At the rev-vdW-DF2 level, C2H6 adsorbed on Al/Cu-terminated θ-CuAl2(101) shows a change in zero-point vibrational energy (ZPVE) upon adsorption of 0.01 eV, a sum of net atomic Bader charges over the adsorbate of -0.05 e, an adsorbate-induced work function change, one adsorbate per 1.41 nm² of -0.07 eV and an upper end of the adsorbate's harmonic vibrational spectrum of 3008 cm-1.

According to rev-vdW-DF2, Al(CH2CHCH2)(C2H5)2 on the Al-terminated (10-11) surface of Ni2Al3 has a change in zero-point vibrational energy (ZPVE) upon adsorption of -0.04 eV, a sum of net atomic Bader charges over the adsorbate of -1.85 e, an adsorbate-induced work function change, one adsorbate per 1.21 nm² of -0.01 eV and an upper end of the adsorbate's harmonic vibrational spectrum of 2984 cm-1.

According to rev-vdW-DF2, Al(N(CH3)2)Br2 adsorbed on Al-terminated D023-ZrAl3(110) has a change in zero-point vibrational energy (ZPVE) upon adsorption of 0.02 eV, a sum of net atomic Bader charges over the adsorbate of -1.14 e, an adsorbate-induced work function change, one adsorbate per 1.47 nm² of 0.13 eV and an upper end of the adsorbate's harmonic vibrational spectrum of 3006 cm-1.